r2SCAN+rVV10 gives Ima2 Ca2Al2O5(010) with an I4/mcm Nb5Si3(110) overlayer a shortest nearest-neighbour distance across the interface of 1.99 angstrom and an interface dipole of 0.774 eV. r2SCAN+rVV10 gives Pm-3m SrTiO3(110) with a Pm-3m KZnF3(110) overlayer, lattice match 2 a W_sep of 2.20 J/m^2, a shortest nearest-neighbour distance across the interface of 1.94 angstrom and an interface dipole of 0.384 eV. r2SCAN+rVV10 predicts that P-62m CaAgAs(0001) with a Pbcn W2C(101) overlayer has a shortest nearest-neighbour distance across the interface of 2.33 angstrom and an interface dipole of 2.02 eV. r2SCAN with HSE06 band edges predicts that a film of NiSi2 on AlAs(001) (remark: this method failed a lab check: a barrier's change between two contacts on one III–V crystal; this method failed a lab check: a barrier's change between two nitrides or other such compounds on Si or Ge) has an n-type SBH of 1.02 eV and a p-type SBH of 0.972 eV. r2SCAN with HSE06 band edges gives Al3Zr on amorphous ZrO2 (remark: a learned potential made the glass; doubtful) a p-type SBH of 4.18 eV. r2SCAN+rVV10 with HSE06 band edges predicts that Fm-3m SnTe(111) on P63/m Si3N4(10-10) has a VBO (SnTe − Si3N4) of 2.41 eV and a CBO (SnTe − Si3N4) of -3.12 eV. r2SCAN+rVV10 predicts that C2/c MgGeO3(11-1) with a R-3m Bi(01-15) overlayer, lattice match 3 (remark: this method failed a lab check: work of separation) has a W_sep of 0.536 J/m^2. r2SCAN+rVV10 gives P63/mmc BaAgSb(10-12) on P42/mnm SnO2(100) a W_sep of 1.21 J/m^2, a shortest nearest-neighbour distance across the interface of 2.40 angstrom and an interface dipole of -2.28 eV.